DFT results

[r²SCAN+rVV10] Ag1 Cs1 P1 Se3 [P21/c, monoclinic]: c_v at 298 K = 0.274 J/(g K)
[r²SCAN+rVV10] wurtz-stannite AgCd2GaSe4 [Pmn21, orthorhombic]: c_v at 298 K = 0.266 J/(g K)
[DFT-r2SCAN] YAgOTe [P4/nmm]: c_v at 298 K = 0.267 J/(g K)
[DFT-r2SCAN] karrooite (magnesium dititanate): c_v at 298 K = 0.728 J/(g K)
[r²SCAN+U] CaMnFeF6 [P42nm]: c_v at 298 K = 0.741 J/(g K)
[DFT-r2SCAN] O6 Sb1 Sc1 Ti1 [P-31c, trigonal]: c_v at 298 K = 0.531 J/(g K)
[DFT-r2SCAN] melilite-type Nd2Be2SiO7: c_v at 298 K = 0.446 J/(g K)
[DFT-r2SCAN] AZTS (Ag2ZnSnS4) [I-4, tetragonal]: c_v at 298 K = 0.349 J/(g K)
[DFT-r2SCAN] La2MgO2Se2 [P-4m2]: c_v at 298 K = 0.317 J/(g K)
[r²SCAN+rVV10] Pb2InI5 (lead indium iodide) [I4/mcm, tetragonal]: c_v at 298 K = 0.170 J/(g K)
[DFT-r2SCAN] Pt2 S1 Se1 [P-4m2, tetragonal]: c_v at 298 K = 0.180 J/(g K)
[DFT-r2SCAN] ScCrS3 (scandium chromium sulfide) [R-3, rhombohedral]: c_v at 298 K = 0.574 J/(g K)
[DFT-r2SCAN] hafnium zirconate (HfZrO4) [P-1, triclinic]: c_v at 298 K = 0.338 J/(g K)
[r²SCAN+U] K2Co(SeO4)2·2H2O [P-1, triclinic]: c_v at 298 K = 0.684 J/(g K)
[r²SCAN+U] Mn1 O6 Te1 Zn2 [C2/c, monoclinic]: c_v at 298 K = 0.466 J/(g K)
[DFT-r2SCAN] PbZrS3 (lead zirconium sulfide) [Pnma, orthorhombic]: c_v at 298 K = 0.293 J/(g K)
[DFT-r2SCAN] lithium hydrogen selenite (LiHSeO3) [P212121, orthorhombic]: c_v at 298 K = 0.715 J/(g K)
[DFT-r2SCAN] silver vanadium trioxide (AgVO3) [P21/m, monoclinic]: c_v at 298 K = 0.465 J/(g K)
[r²SCAN+U] C2 Li1 Mn1 O6 [P-1, triclinic]: c_v at 298 K = 0.833 J/(g K)
[DFT-r2SCAN] Cs1 N9 Sr1 [C2/c, monoclinic]: c_v at 298 K = 0.553 J/(g K)
[DFT-r2SCAN] Sr2MnN3 (strontium manganese nitride) [Cmce, orthorhombic]: c_v at 298 K = 0.438 J/(g K)
[r²SCAN+rVV10] CH4LiN3 [P21/c]: c_v at 298 K = 1.41 J/(g K)
[DFT-r2SCAN] Zn3Al2Se6 (zinc aluminum selenide) [R3, rhombohedral]: c_v at 298 K = 0.351 J/(g K)
[DFT-r2SCAN] Ge1 P4 Sn1 Zn2 [I-4, tetragonal]: c_v at 298 K = 0.396 J/(g K)
[DFT-r2SCAN] gadolinium oxytelluride (Gd2O2Te) [I4/mmm, tetragonal]: c_v at 298 K = 0.229 J/(g K)
[r²SCAN+U] Cs1 F6 Fe3 O6 Se2 [P-3m1, trigonal]: c_v at 298 K = 0.538 J/(g K)
[DFT-r2SCAN] Sr2C3 (strontium carbide) [Fdd2, orthorhombic]: c_v at 298 K = 0.443 J/(g K)
[DFT-r2SCAN] GaRhF6 (gallium rhodium fluoride) [R-3, rhombohedral]: c_v at 298 K = 0.556 J/(g K)
[r²SCAN+rVV10] MgSb2S4 [C2/m]: c_v at 298 K = 0.405 J/(g K)
[DFT-r2SCAN] huntite-type terbium aluminium borate: c_v at 298 K = 0.611 J/(g K)
[DFT-r2SCAN] NaTl2RhF6 (sodium thallium rhodium fluoride) [Fm-3m, cubic]: c_v at 298 K = 0.340 J/(g K)
[r²SCAN+U] lithium iron orthosilicate (Li2FeSiO4) [P21/c, monoclinic]: c_v at 298 K = 0.841 J/(g K)